{"compound": "beta-silicon carbide", "system": "Mn_Si defect, 3C polytype, charge +1, spin 1, about Td symmetry, nucleus: Si with 4 C at 1.88 to 1.89 Å, 5.35 Å from the atom with the most spin, mean of 12 alike", "method": "HSE06 hybrid DFT", "remark": "may be spin-contaminated; the isotropic part lacks core polarization", "isotropic HFCC of ²⁹Si [MHz]": -0.40, "²⁹Si dipolar hyperfine coupling T (A∥ = a_iso + 2T) [MHz]": -0.12}
{"compound": "formation of 2 OH* from H2O2* on Rh(111) at a precoverage of 9.9 CO nm⁻²", "system": "A = 1.01 nm²", "method": "rev-vdW-DF2", "remark": "this method missed its lab check on clean surfaces' barriers; the clean surface's value is doubtful", "change in transition-state energy from the clean surface, with both energies relative to the gas [eV]": 0.06}
{"compound": "the aqueous cleavage of the Si-O bond of Si(CH3)2(OH)-OH (a cluster model of a low-k organosilicate) by water", "system": "3 further explicit waters, in pure water, an alternative to the lowest path found, direct path with no adduct", "method": "r2SCAN-D4/SMD//B3LYP-D4", "remark": "this method missed its lab check", "ΔG‡ at 25 °C (maximum rise in G from the reactants or any prior minimum) [kJ/mol]": 130.4}
{"compound": "F diffusion along the coherent interface of Ir(111) with Ru(0001)", "system": "1:1 interface supercell, azimuthal rotation 0°, misfit strain of 0.5% and 0.5% taken up by Ru", "method": "DFT (PBEsol)", "remark": "the same calculation in r2SCAN missed its lab check; an idealized interface", "Q ∥ [-101] (incl. any defect formation) [eV]": 3.02, "Q ∥ [1-21] (incl. any defect formation) [eV]": 3.02, "change in diffusion activation energy from bulk to boundary (direction of lowest activation energy) [eV]": -0.25, "effective boundary activation energy with segregation, Qgb + E_seg, minus the bulk activation energy (lowest-Q direction) [eV]": -0.55}
{"compound": "reaction CoCp(CO)2* → Co(cyclo[CCHCHCHCH])(CO)2* + H* on Si-terminated CoSi2(111) precovered with 6.1 Co per nm²", "system": "A = 1.49 nm²", "method": "harmonic transition-state theory on RPBE//rev-vdW-DF2", "remark": "may be too fast, as any rise to the separated fragments isn't counted", "log10 of the probability of reaction per surface impingement from the gas at 300 °C": 0.0}
{"compound": "near-interface hydrogen interstitial in SiO2/Si(001) model 2", "system": "1.1 Å into the Si from interface 1, bonded to 2 Si at charge +1, bonded to 1 Si at charge -1", "method": "HSE06 hybrid DFT", "remark": "one site in one model; shallow levels aren't counted; includes a wider rearrangement of the stack; its depth differs with its charge", "thermodynamically stable charge state with the Fermi level at the Si valence band maximum [e]": 1, "stable charge state at the Si CBM [e]": -1}
{"compound": "amorphous In-Ga oxide (In:Ga = 2:1)", "system": "H atom (of a hydroxyl; nearest O at 0.977 and 1.99 Å; its O has In at 2.13 Å (which has 5 O), In at 2.14 Å (6 O)) at interstitial H (charge +1; as a hydroxyl; nearest metals In at 2.6 Å, In at 2.8 Å, In at 2.8 Å, Ga at 3.3 Å and In at 3.6 Å)", "method": "HSE06 on r2SCAN geometries", "remark": "such values missed their lab check, which had only other elements; a learned potential made the glass", "C_Q(²H) [MHz]": 0.260, "ηQ": 0.07}
{"compound": "hydroxylated (-111) surface of monoclinic HfO2 with 2.3 terminal OH/nm² and 2.3 bridging OH/nm²", "system": "band of the C-C stretch of CH3 bonded to C (mixed with the rock of CH3 bonded to C; the higher in wavenumber of 2 such; one mode per cell) at the reacting site after the step O-H* + Ru(EtCp)(dmpd) → O-Ru(EtCp)* + Hdmpd (dmpd = 2,4-dimethylpentadienyl), simulation cell of 1.3 nm²", "method": "r2SCAN+rVV10", "remark": "the product may have lower forms", "average interatomic distance in the bonds that stretch [angstrom]": 1.522, "bond-parallel Cartesian force constant k∥ between the two bonded atoms [eV/Å²]": 18.7, "relative contribution of the named vibration to the band [%]": 33}
{"compound": "SnF4(001) surface", "system": "reaction Sn(CF3COO)2* + 2 F* → Sn vacancy + SnF2(CF3COO)2(g) at a top Sn atom (originally bonded to 6 F), cell area 1.65 nm²", "method": "r2SCAN+rVV10", "remark": "not checked against measurements; a state may be metastable", "etch product desorption energy [eV]": 3.70}
{"compound": "zircon-type ZrSiO4", "system": "N_O defect, total magnetization (μB): 0 for q = +5, 1 for q = +4, metastable minimum for q = +4", "method": "DD-r2SCAN", "remark": "it has rearranged away from the named sites; the same atoms are lower as another defect; a lower electronic state was found; an unsure charge correction; such values missed their lab check", "vertical luminescence energy for conduction-band electron capture, initial defect charge +5 [eV]": 4.50, "vertical optical ionization energy, hole to the valence band, initial charge state +5 [eV]": 3.18}
{"compound": "non-centrosymmetric orthorhombic Pca21 HfO2 with S on 1.56% of the anion positions", "system": "no applied stress, Hf32O63S model cell, single-domain crystal, axis convention: 1 the longest axis, 3 parallel to P on the fluorite-referenced branch", "method": "HSE06 hybrid DFT", "remark": "not checked against measurements", "piezoelectric strain coefficient d33 [pm/V]": -2.1, "piezoelectric strain coefficient d31 [pm/V]": -3.7, "piezoelectric strain coefficient d32 [pm/V]": -1.6, "piezoelectric strain coefficient d15 [pm/V]": -3.4, "piezoelectric strain coefficient d24 [pm/V]": 5.9, "clamped-film piezoelectric coefficient d33,f along c [pm/V]": -3.61}
{"compound": "2H-aluminum nitride", "system": "H_i-O_N complex, N↑ − N↓ equivalent to 1 μB at q = +1 and 0 μB at q = 0", "method": "DD-r2SCAN", "remark": "one charge is never the lowest (negative U)", "mass-weighted atomic displacement between the relaxed +1 and 0 charge states [amu^½ Å]": 1.56, "max. atomic displacement, +1/0 [angstrom]": 0.33}
{"compound": "beta-Ga2O3", "space_group": "C2/m", "system": "Al on Ga's site next to Li on Ga's site, charge -1, spin 1/2, on the Ga site with 4 O at a mean 1.84 Å and the Ga site with 6 O at a mean 2.00 Å, about C1 symmetry, nucleus: O with 2 Ga at 2.01 Å and 1 Li at 2.05 Å, with the most spin", "method": "r2SCAN on HSE06 geometries", "quadrupolar coupling constant χ of oxygen-17 [MHz]": -12.7, "atomic spin population (Voronoi partitioning) [electrons]": 0.825}
{"compound": "amorphous In-Ga mixed oxide with a molar In-to-Ga ratio of 1:5", "system": "In atom (neighbours O at 2.08, 2.11, 2.16, 2.25 and 2.26 Å; nearest metal Ga at 3.14 Å), no defects, quench #3", "method": "HSE06 ΔSCF on r2SCAN geometries", "remark": "not checked against measurements; a learned potential made the glass", "XPS chemical shift ΔEb of the In 3d level relative to its mean in the defect-free film [eV]": 0.22}
{"compound": "wurtzite GaN", "space_group": "P63mc", "system": "Sn on Ga's site next to interstitial F, charge 0, Cs symmetry, local vibrational mode: the highest of 6, mostly of atoms other than the defect's F", "method": "PBEsol at r2SCAN's lattice", "harmonic wavenumber [cm-1]": 787}
{"compound": "splitting of the germanium model compound Ge(GeH3)(OH)2-GeH3 at the Ge-Ge bond by the HF2⁻ anion in water", "system": "plus 3 explicit H2O, etchant conc. 1 M, proceeding associatively", "method": "ωB97M-V/C-PCM//B3LYP-D4", "remark": "this method missed its lab check", "Gibbs energy change from the separated reactants to the first intermediate (adduct) at 25 °C [kJ/mol]": 29.4, "Gibbs free energy ΔG at 25 °C of the second transition state, in which the Ge–Ge bond breaks, referenced to infinitely separated reactants [kJ/mol]": 100.8, "ΔG of the second intermediate vs. separated reactants (bond broken, new group bound to the center, 25 °C) [kJ/mol]": 100.3, "G(TS3, H transfer) − G(isolated reactants) at 25 °C [kJ/mol]": 108.3}
{"compound": "In2O3 in the amorphous phase", "system": "O atom (bonded to 4 In; 2.76 Å from the defect) at an O vacancy holding two H (charge 0; as two H on metals; the missing O was bonded to 4 In; nearest metals In at 2.0 Å, In at 2.2 Å, In at 2.3 Å, In at 2.4 Å and In at 3.3 Å)", "method": "HSE06 on r2SCAN geometries", "remark": "such values missed their lab check; a learned potential made the glass", "¹⁷O QCC (C_Q) [MHz]": 1.57}
{"compound": "cod adsorbed on Al/Cu-terminated η2-CuAl(001) (axes b < c < a)", "system": "cod: 1,5-cyclooctadiene", "method": "rev-vdW-DF2", "adsorption zero-point energy difference, adsorbed minus free state [eV]": -0.03, "net QTAIM charge on the adsorbate [e]": -1.31, "adsorption-induced work function change at a coverage of one adsorbate per 1.23 nm² [eV]": 0.15, "highest unscaled harmonic adsorbate frequency ω_max [cm-1]": 3040}
{"compound": "rutile titania", "space_group": "P42/mnm", "system": "Fe_Ti defect", "method": "r2SCAN with HSE06 band edges", "remark": "a charge may not be stable; this method missed its lab check on levels", "ZPL energy for electron capture by the 0 charge state [eV]": 2.22, "E_rel (e⁻ capture at q = 0) [eV]": 1.14, "⟨ħω⟩ (e⁻ capture, initial q = 0) [meV]": 74, "lower-bound Huang-Rhys factor for capture of an electron by the defect with charge 0": 15.3, "classical electron capture barrier for charge state 0 [eV]": 0.26, "free-to-bound emission linewidth at room temperature (electron capture in charge state 0) [eV]": 0.72}
{"compound": "zirconium trialuminide", "space_group": "I4/mmm", "system": "D0_23, relaxed tension along [110]", "method": "r2SCAN meta-GGA", "[001] lateral strain at a longitudinal tensile strain of 1% [%]": -0.2, "[001] lateral strain at a longitudinal tensile strain of 2.5% [%]": -0.5, "[001] lateral strain at a longitudinal tensile strain of 5% [%]": -0.9, "[001] lateral strain at a longitudinal tensile strain of 7.5% [%]": -1.5, "[001] lateral strain at a longitudinal tensile strain of 10% [%]": -2.1, "[001] lateral strain at a longitudinal tensile strain of 12.5% [%]": -2.8}
{"compound": "the aqueous cleavage of the Si-N bond of Si(NH2)2(OH)-NHSiH3 (a cluster model of silicon nitride) by water", "system": "1 further explicit water, in pure water, associative path", "method": "PBE0-D3(BJ)/SMD//B3LYP-D4", "remark": "this method missed its lab check", "ΔG of the product complex vs. separated reactants (25 °C) [kJ/mol]": -30.5}
{"compound": "diamond (111) slab with every top-layer C capped by a single H", "system": "band of the C-H stretch of CH bonded to three C (the lower in wavenumber of 2 such; one mode per cell) at the reacting site after the step C-H* + Hf(NMe2)4 → C-Hf(NMe2)3* + HNMe2, simulation cell of 0.9 nm²", "method": "r2SCAN+rVV10", "remark": "the product may have lower forms", "average interatomic distance in the bonds that stretch [angstrom]": 1.112, "bond-parallel Cartesian force constant k∥ between the two bonded atoms [eV/Å²]": 24.5}
{"compound": "amorphous multicomponent oxide with In, Ga and Zn cations in a mole ratio of 5:1:3", "system": "In atom (with a share of the trapped electrons; neighbours O at 2.14, 2.21, 2.25, 2.35 and 2.48 Å; nearest metal In at 2.84 Å; 2.5 Å from the defect) at interstitial H (charge -1; as a hydroxyl; nearest metals In at 2.5 Å, In at 2.5 Å, Zn at 2.5 Å, In at 2.6 Å and In at 2.7 Å)", "method": "r2SCAN meta-GGA", "remark": "a learned potential made the glass; it may ionize in a larger cell; metals trap two of the electrons, and in HSE06 such forms are almost never as stable as charge +1; includes a lasting rearrangement of the glass", "ns(defect) − ns(no defect) within the same atom's sphere": 0.10}
{"compound": "hydroxylated α-Al2O3(0001), with 15.3 bridging OH per nm²", "system": "band of the rock of CH3 bonded to Si (mixed with the bend of OH bonded to two Al; the highest in wavenumber of 3 such; 3 modes per cell) at the reacting site before the step O-SiMe3* + ZnEt2 → O-ZnEt* + SiMe3Et (earlier: SiMe3(NMe2) binds at O-H and loses NMe2 as HNMe2), 1.4 nm² cell", "method": "DFT (PBEsol)", "remark": "not checked against measurements; rough, from few k-points", "IIR per cell (in-plane, x + y) [km/mol]": 200}